{"compound": "CdZn3Se3Te", "space_group": "P3m1, no. 156", "method": "hybrid DFT (HSE06)", "E_f [eV per atom]": -0.73}
{"compound": "In5GaSe3S3", "space_group": "P3m1, no. 156", "method": "HSE06+D3(BJ)", "theoretical electronic band gap [eV]": 1.36}
{"compound": "ordered La3Zn0.5Cd1.5", "space_group": "Amm2, no. 38", "method": "r²SCAN+SOC", "E_f [eV per atom]": -0.28}
{"compound": "InSb3STeSe4", "space_group": "Cm, no. 8", "method": "r²SCAN+D3(BJ)-ATM", "cell volume per atom [Å³/atom]": 28.1}
{"compound": "NbSnO4", "space_group": "P213", "method": "DFT (r2SCAN)", "remark": "doubtful: two programs disagree under PBEsol", "E_f [eV per atom]": -2.06}
{"compound": "tin carbide (SnC)", "space_group": "P42/mnm, no. 136", "method": "DFT-PBEsol", "lowest zone-centre optic mode frequency (negative when imaginary) [1/cm]": 45.46, "isotropic average of the lattice thermal conductivity tensor at 300 K [W/m-K]": 118.0, "phonon thermal conductivity perpendicular to the c-axis at 300 K [W/m-K]": 104.8, "lattice contribution to the c-axis thermal conductivity at 300 K [W/m-K]": 144.4, "Tr(κL)/3 at 300 K with zero isotopic mass variance [W/m-K]": 151.9}
{"compound": "ordered HfIn0.5Ga0.5", "space_group": "P4/mmm, no. 123", "method": "hybrid DFT (HSE06)", "E_f [eV per atom]": -0.35}
{"compound": "Cd2HgZnSe3S", "space_group": "Pmm2, no. 25", "system": "-2.4% biaxial strain in the (001) plane", "method": "M06-SX", "theoretical electronic band gap [eV]": 1.22}